First-principles data

Within DFT-r2SCAN, Sb4Sc5Se in I4/m (lattice parameters set to Sc5Sb4Te values) is found to have an elastic constant C33 of 143.8 GPa, an elastic constant C44 of 32.40 GPa, a Poisson's ratio (Hill average) of 0.228, a longitudinal speed of sound in a polycrystal of 4.746 km/s, a transverse speed of sound in a polycrystal of 2.816 km/s and an elastic Debye temperature of 315.7 K.
Within DFT-r2SCAN, SiSn in P6_3mc is found to have an elastic constant C33 of 145.2 GPa, an elastic constant C44 of 34.05 GPa, a Poisson's ratio (Hill average) of 0.227, a Vickers hardness (empirical estimate) of 6.404 GPa, a longitudinal speed of sound in a polycrystal of 5.175 km/s and a transverse speed of sound in a polycrystal of 3.074 km/s.
Ca3AsBrCl2 in P4/mmm (on the lattice of Ca3PBrCl2) was studied in BEEF-vdW, where its elastic constant C33 equals 100.1 GPa, its elastic constant C44 equals 19.91 GPa, its Poisson's ratio (Hill average) equals 0.235, its longitudinal speed of sound in a polycrystal equals 5.079 km/s, its transverse speed of sound in a polycrystal equals 2.988 km/s and its elastic Debye temperature equals 324.4 K.
Within DFT-r2SCAN, Bi4SSc5 in I4/mmm (lattice parameters set to Sc5Sb4S values) is found to have an elastic constant C33 of 193.9 GPa, an elastic constant C44 of 30.70 GPa, a Poisson's ratio (Hill average) of 0.273, a longitudinal speed of sound in a polycrystal of 4.350 km/s, a transverse speed of sound in a polycrystal of 2.429 km/s and an elastic Debye temperature of 279.2 K.
Ir4Mg3Si in I4/mmm (on the lattice of Ir4Zn3Si) was studied in DFT-r2SCAN, where its elastic constant C33 equals 377.3 GPa, its elastic constant C44 equals 130.4 GPa, its Poisson's ratio (Hill average) equals 0.276, its longitudinal speed of sound in a polycrystal equals 5.525 km/s, its transverse speed of sound in a polycrystal equals 3.075 km/s and its elastic Debye temperature equals 430.6 K.
BiF6K in R-3 was studied in DFT-r2SCAN, where its elastic constant C33 equals 44.45 GPa, its elastic constant C44 equals 8.09 GPa, its Poisson's ratio (Hill average) equals 0.262, its longitudinal speed of sound in a polycrystal equals 2.806 km/s, its transverse speed of sound in a polycrystal equals 1.593 km/s and its elastic Debye temperature equals 212.7 K.
InLu5Ru4 in P4/mmm (lattice parameters set to Sc5Ru4In values) was studied in DFT-r2SCAN, where its elastic constant C33 equals 222.2 GPa, its elastic constant C44 equals 75.21 GPa, its Poisson's ratio (Hill average) equals 0.325, its longitudinal speed of sound in a polycrystal equals 4.492 km/s, its transverse speed of sound in a polycrystal equals 2.286 km/s and its elastic Debye temperature equals 293.6 K.
Mg2LaTaO6 in R-3 was studied in DFT-HSE06, where its elastic constant C33 equals 285.8 GPa, its elastic constant C44 equals 77.33 GPa, its Poisson's ratio (Hill average) equals 0.279, its longitudinal speed of sound in a polycrystal equals 6.763 km/s, its transverse speed of sound in a polycrystal equals 3.744 km/s and its elastic Debye temperature equals 531.0 K.
Within DFT-r2SCAN, CGe3Pb4 in P3m1 is found to have an elastic constant C33 of 64.42 GPa, an elastic constant C44 of 7.08 GPa, a Poisson's ratio (Hill average) of 0.339, a longitudinal speed of sound in a polycrystal of 2.619 km/s, a transverse speed of sound in a polycrystal of 1.294 km/s and an elastic Debye temperature of 143.1 K.
HfNbS6Zr in R3 was studied in r2SCAN+rVV10, where its elastic constant C33 equals 42.97 GPa, its elastic constant C44 equals 12.07 GPa and its Poisson's ratio (Hill average) equals 0.218.
Ba2CdF2Se2 in P-4m2 was studied in DFT-r2SCAN, where its elastic constant C33 equals 61.33 GPa, its elastic constant C44 equals 31.25 GPa, its Poisson's ratio (Hill average) equals 0.285, its longitudinal speed of sound in a polycrystal equals 3.867 km/s, its transverse speed of sound in a polycrystal equals 2.121 km/s and its elastic Debye temperature equals 240.4 K.
Within DFT (LDA), Li in I4/mmm is found to have an elastic constant C33 of 19.59 GPa, an elastic constant C44 of 10.82 GPa, a Poisson's ratio (Hill average) of 0.345, a longitudinal speed of sound in a polycrystal of 6.008 km/s, a transverse speed of sound in a polycrystal of 2.926 km/s and an elastic Debye temperature of 367.0 K. Measurements on Li (Im-3m) find a Debye temperature of 352 K (0 K, calorimetric). Measurements on Li (bcc, Im-3m) find a Poisson's ratio of 0.359 and a longitudinal speed of sound of 6030 m/s, or 6.03 km/s (293 K). Measurements on Li (phase not stated) find a transverse speed of sound of 2820 m/s, or 2.82 km/s (83 K).
Within DFT-PBEsol, Co2Cu2MoTi3 in P4mm is found to have an elastic constant C33 of 231.2 GPa, an elastic constant C44 of 101.9 GPa, a Poisson's ratio (Hill average) of 0.326, a longitudinal speed of sound in a polycrystal of 6.040 km/s, a transverse speed of sound in a polycrystal of 3.070 km/s and an elastic Debye temperature of 433.9 K.
Within DFT-r2SCAN, CaCoCuSi2 in I-4m2 (remark: doubtful: a missing or small moment may come from starting with too little spin, or none) is found to have an elastic constant C33 of 181.4 GPa and an elastic constant C44 of 73.63 GPa.
Within DFT-PBEsol, PbSSeSr in R3m (lattice parameters set to SrCaSSe values) is found to have an elastic constant C33 of 96.04 GPa, an elastic constant C44 of 56.78 GPa, a Poisson's ratio (Hill average) of 0.298, a longitudinal speed of sound in a polycrystal of 4.191 km/s, a transverse speed of sound in a polycrystal of 2.249 km/s and an elastic Debye temperature of 252.4 K.
BiKO6Sn2 in R3 was studied in DFT-PBEsol, where its elastic constant C33 equals 184.4 GPa, its elastic constant C44 equals 67.16 GPa, its Poisson's ratio (Hill average) equals 0.277, its longitudinal speed of sound in a polycrystal equals 5.458 km/s, its transverse speed of sound in a polycrystal equals 3.030 km/s and its elastic Debye temperature equals 421.3 K.
AuMg2Sc2 in I4/mmm was studied in DFT (LDA), where its elastic constant C33 equals 79.51 GPa, its elastic constant C44 equals 55.61 GPa, its Poisson's ratio (Hill average) equals 0.283, its longitudinal speed of sound in a polycrystal equals 4.615 km/s, its transverse speed of sound in a polycrystal equals 2.537 km/s and its elastic Debye temperature equals 309.3 K.
Within DFT-PBEsol, GaGeRh2Y in P4/nmm is found to have an elastic constant C33 of 197.9 GPa, an elastic constant C44 of 42.58 GPa, a Poisson's ratio (Hill average) of 0.380, a longitudinal speed of sound in a polycrystal of 4.908 km/s, a transverse speed of sound in a polycrystal of 2.159 km/s and an elastic Debye temperature of 281.0 K.
YAuSi in P63/mmc was studied in DFT-PBEsol, where its elastic constant C33 equals 112.7 GPa, its elastic constant C44 equals 53.58 GPa, its Poisson's ratio (Hill average) equals 0.283, its longitudinal speed of sound in a polycrystal equals 4.586 km/s, its transverse speed of sound in a polycrystal equals 2.521 km/s and its elastic Debye temperature equals 307.9 K.
Al4As6BGa in P3m1 was studied in DFT-r2SCAN, where its elastic constant C33 equals 174.4 GPa, its elastic constant C44 equals 43.27 GPa, its Poisson's ratio (Hill average) equals 0.252, its Vickers hardness (empirical estimate) equals 7.186 GPa, its longitudinal speed of sound in a polycrystal equals 5.894 km/s and its transverse speed of sound in a polycrystal equals 3.396 km/s.
Na2O in P4_2/mnm was studied in DFT (LDA), where its elastic constant C33 equals 106.4 GPa, its elastic constant C44 equals 28.83 GPa and its Poisson's ratio (Hill average) equals 0.318.
Within DFT-PBEsol, Ag2Sc3 in I4/mmm is found to have an elastic constant C33 of 88.56 GPa, an elastic constant C44 of 54.35 GPa, a Poisson's ratio (Hill average) of 0.304, a longitudinal speed of sound in a polycrystal of 4.586 km/s, a transverse speed of sound in a polycrystal of 2.432 km/s and an elastic Debye temperature of 296.3 K.
STeZn2 in I-42d was studied in DFT-r2SCAN, where its elastic constant C33 equals 87.22 GPa, its elastic constant C44 equals 41.88 GPa, its Poisson's ratio (Hill average) equals 0.291, its longitudinal speed of sound in a polycrystal equals 4.480 km/s, its transverse speed of sound in a polycrystal equals 2.432 km/s and its elastic Debye temperature equals 281.2 K.
Within DFT-r2SCAN, AgC2Cs in P4_2/mmc is found to have an elastic constant C33 of 13.76 GPa, an elastic constant C44 of 2.23 GPa and a Poisson's ratio (Hill average) of 0.310.